Computed values

formula  method  remark  result
homogeneous gas reaction WCl5 + GeH2 → W(GeH2Cl)Cl4 (bond insertion)  ωB97X-D3(BJ)  the bond is only partly broken in the product  reaction entropy change ΔS at 298 K and a pressure of 1 bar -158.2 J/(mol K); zero-point energy difference (products minus reactants) 15.5 kJ/mol
the gas-phase protolysis WOCl4 + HBr → WOBrCl3 + HCl  ωB97X-D3(BJ)  -  reaction entropy change ΔS at 298 K and a pressure of 1 bar 10.4 J/(mol K); zero-point energy difference (products minus reactants) 0.5 kJ/mol
the gas-phase silylation VCl4 + Si2H6 → V(SiH3)Cl3 + SiH3Cl  ωB97X-D3(BJ)  -  reaction entropy change ΔS at 298 K and a pressure of 1 bar 17.1 J/(mol K); zero-point energy difference (products minus reactants) 1.3 kJ/mol
the gas-phase protolysis IrF6 + HI → IrF5I + HF  ωB97X-D3(BJ)  -  reaction entropy change ΔS at 298 K and a pressure of 1 bar 20.9 J/(mol K)
RuF5 + SiH2Cl2 → Ru(SiHCl2)F4 + HF (silylation, gas phase)  ωB97X-D3(BJ)  a species has a lower, rearranged form  reaction entropy change ΔS at 298 K and a pressure of 1 bar -7.5 J/(mol K); zero-point energy difference (products minus reactants) -2.1 kJ/mol
metathesis reaction TiHCl3 + SiH4 → TiH2Cl2 + SiH3Cl in the gas phase  ωB97X-D3(BJ)  -  reaction entropy change ΔS at 298 K and a pressure of 1 bar 19.4 J/(mol K); zero-point energy difference (products minus reactants) -2.1 kJ/mol
abstraction reaction PtCl2(CO)2 + GeH3 → PtCl(CO)2 + GeH3Cl in the gas phase  ωB97X-D3(BJ)  -  reaction entropy change ΔS at 298 K and a pressure of 1 bar 25.8 J/(mol K); zero-point energy difference (products minus reactants) 3.3 kJ/mol
metathesis reaction RuOF4 + AlI3 → RuOF3I + AlFI2 in the gas phase  ωB97X-D3(BJ)  -  reaction entropy change ΔS at 298 K and a pressure of 1 bar 24.5 J/(mol K); zero-point energy difference (products minus reactants) -0.9 kJ/mol
the gas-phase protolysis MoO(CH3O)3Cl + CH3OH → MoO(CH3O)4 + HCl  ωB97X-D3(BJ)  -  reaction entropy change ΔS at 298 K and a pressure of 1 bar -29.3 J/(mol K); zero-point energy difference (products minus reactants) -10.6 kJ/mol
gas-phase abstraction WH2Cp2 + F → WHCp2 + HF  ωB97X-D3(BJ)  -  reaction entropy change ΔS at 298 K and a pressure of 1 bar 25.4 J/(mol K); zero-point energy difference (products minus reactants) -1.6 kJ/mol
the gas-phase protolysis SnCl2I2 + HI → SnClI3 + HCl  ωB97X-D3(BJ)  -  reaction entropy change ΔS at 298 K and a pressure of 1 bar -8.9 J/(mol K); zero-point energy difference (products minus reactants) 2.1 kJ/mol
gas-phase ligand exchange Ti(N(CH3)2)2Cl2 + AlCl3 → Ti(N(CH3)2)Cl3 + Al(N(CH3)2)Cl2  ωB97X-D3(BJ)  -  reaction entropy change ΔS at 298 K and a pressure of 1 bar 2.1 J/(mol K); zero-point energy difference (products minus reactants) 1.7 kJ/mol
the gas-phase protolysis WO(CH3O)2F2 + CH3OH → WO(CH3O)3F + HF  ωB97X-D3(BJ)  -  reaction entropy change ΔS at 298 K and a pressure of 1 bar -24.4 J/(mol K); zero-point energy difference (products minus reactants) -5.9 kJ/mol
gas-phase protolysis of the tantalum complex Ta(N(CH3)2)5 by CH3OH to give Ta(N(CH3)2)4(CH3O) + HN(CH3)2  ωB97X-D3(BJ)  -  reaction entropy change ΔS at 298 K and a pressure of 1 bar 28.9 J/(mol K); zero-point energy difference (products minus reactants) 2.1 kJ/mol
gas-phase ligand exchange Ir(C2H4)2Cp + Al(CH3)3 → Ir(C2H4)2(CH3) + Al(CH3)2Cp  ωB97X-D3(BJ)  -  reaction entropy change ΔS at 298 K and a pressure of 1 bar 14.7 J/(mol K)
the gas-phase protolysis WCl3F2 + HF → WCl2F3 + HCl  ωB97X-D3(BJ)  -  reaction entropy change ΔS at 298 K and a pressure of 1 bar 10.0 J/(mol K); zero-point energy difference (products minus reactants) -4.4 kJ/mol
metathesis reaction TiBr4 + GeH4 → TiHBr3 + GeH3Br in the gas phase  ωB97X-D3(BJ)  -  reaction entropy change ΔS at 298 K and a pressure of 1 bar 35.7 J/(mol K); zero-point energy difference (products minus reactants) -0.5 kJ/mol
the gas-phase abstraction Sn(CH3)4 + OH → Sn(CH2)(CH3)3 + H2O  ωB97X-D3(BJ)  -  reaction entropy change ΔS at 298 K and a pressure of 1 bar 39.5 J/(mol K); zero-point energy difference (products minus reactants) -2.9 kJ/mol
gas-phase reaction Nb(CH3)3Cl2 + HI → Nb(CH3)3ClI + HCl  ωB97X-D3(BJ)  -  reaction entropy change ΔS at 298 K and a pressure of 1 bar 5.0 J/(mol K); zero-point energy difference (products minus reactants) 2.0 kJ/mol
the gas-phase ligand exchange NbH3Cp2 + Zn(C2H5)2 → NbH2(C2H5)Cp2 + ZnH(C2H5)  ωB97X-D3(BJ)  -  reaction entropy change ΔS at 298 K and a pressure of 1 bar -19.7 J/(mol K); zero-point energy difference (products minus reactants) 1.2 kJ/mol
gas-phase reaction Sn(CH3O)2(CH3)2 + CH3OH → Sn(CH3O)3(CH3) + CH4  ωB97X-D3(BJ)  -  reaction entropy change ΔS at 298 K and a pressure of 1 bar -41.9 J/(mol K); zero-point energy difference (products minus reactants) -0.7 kJ/mol